Computed values

At the TM level, Zr2Hf2S6TeSe (Cm) (remark: doubtful: it includes the strain energy of another functional's geometry) shows an energy of mixing from ZrHfS3Se and ZrHfS3Te in the Cm structure of -0.736 meV/atom.